Relaxed structures from a DFT study of a free-standing (110) film of 8 cation layers cut from polar orthorhombic (Pca21) ZrO2; polar axis c, with 3 × (O replaced by 2 F) on each face per 37 Å² cell

They can include metastable forms, forms that only their symmetry keeps from distorting, and reference structures, such as a clean host or a free molecule. Many lattices were held, and may come from another functional. Learned potentials proposed many of the starting structures, and made any amorphous part.

A film (12 F, 26 O and 16 Zr atoms), relaxed in r2SCAN+rVV10:
54
Lattice="5.0847 0 0 0 7.3097 0 0 0 30.7" pbc="T T F"
F 1.766 3.316 7.016
F 1.143 7.166 7.127
F 2.583 1.42 8.753
F 4.572 4.25 8.76
F 4.163 6.667 8.761
Zr 1.376 3.349 8.851
Zr 1.089 7.19 9.011
O 1.905 5.314 9.238
O 0.218 1.76 9.492
O 2.779 3.25 10.413
Zr 3.593 5.303 10.438
Zr 3.778 1.494 10.799
O 2.462 7.226 10.842
O 5.019 6.827 11.018
F 0.259 4.07 11.07
O 0.038 1.782 12.374
O 2.996 4.866 12.384
Zr 1.258 0.006 12.629
O 2.566 1.876 12.66
Zr 1.361 3.583 12.815
O 0.576 5.515 13.322
O 3.1 7.061 13.797
Zr 3.855 1.707 14.301
Zr 3.852 5.283 14.36
O 0.066 3.368 14.488
O 0.533 0.568 14.589
O 2.594 3.588 14.607
O 3.075 1.219 16.109
O 0.052 5.509 16.089
O 2.609 5.729 16.208
Zr 1.311 3.812 16.336
Zr 1.313 0.078 16.396
O 0.557 2.035 16.899
O 3.121 3.581 17.371
Zr 3.904 5.514 17.88
O 0.025 7.221 18.038
Zr 3.802 1.78 18.069
O 2.582 0.005 18.323
O 0.457 4.232 18.313
F 2.809 5.027 19.627
O 2.48 2.271 19.677
Zr 1.24 0.293 19.899
O 5.008 1.871 19.855
Zr 1.055 3.795 20.258
O 0.246 5.848 20.289
O 2.768 0.029 21.203
O 4.453 3.784 21.459
Zr 3.637 1.908 21.686
Zr 3.924 5.749 21.849
F 0.047 0.369 21.945
F 1.627 2.431 21.935
F 2.037 4.848 21.939
F 3.694 1.933 23.57
F 4.314 5.784 23.684

A film (12 F, 26 O and 16 Zr atoms), relaxed in r2SCAN+rVV10:
54
Lattice="5.0847 0 0 0 7.3097 0 0 0 30.7" pbc="T T F"
F 1.746 3.323 7.007
F 1.12 7.156 7.116
F 2.55 1.422 8.741
Zr 1.343 3.352 8.84
F 4.538 4.251 8.751
F 4.132 6.669 8.75
Zr 1.058 7.19 8.999
O 1.873 5.315 9.231
O 0.185 1.76 9.476
O 2.743 3.25 10.405
Zr 3.56 5.305 10.431
Zr 3.747 1.497 10.786
O 2.431 7.229 10.832
O 4.987 6.827 11.007
F 0.224 4.068 11.061
O 0.008 1.781 12.359
O 2.96 4.87 12.374
Zr 1.226 0.005 12.618
O 2.533 1.876 12.651
Zr 1.333 3.59 12.801
O 0.535 5.515 13.309
O 3.052 7.054 13.806
Zr 3.825 1.709 14.282
Zr 3.829 5.289 14.373
O 0.035 3.367 14.483
O 0.501 0.568 14.577
O 2.557 3.605 14.604
O 3.082 1.231 16.085
O 0.013 5.505 16.081
O 2.558 5.718 16.244
Zr 1.269 3.847 16.313
Zr 1.293 0.069 16.377
O 0.566 2.034 16.891
O 3.056 3.574 17.377
Zr 3.874 1.825 18.025
Zr 3.796 5.492 17.978
O 0.068 7.167 18.065
O 2.632 0.11 18.25
O 0.353 4.189 18.367
O 2.517 2.235 19.671
O 2.681 5.183 19.678
Zr 1.38 0.346 19.821
O 5.064 1.824 19.877
Zr 1.194 3.799 20.213
F 0.135 5.914 20.239
O 2.73 0.109 21.28
O 4.465 3.834 21.373
Zr 3.764 1.909 21.697
Zr 3.728 5.703 21.833
F 0.022 0.236 21.947
F 1.759 2.525 21.953
F 1.808 4.969 22.014
F 3.941 2.05 23.565
F 3.951 5.7 23.693
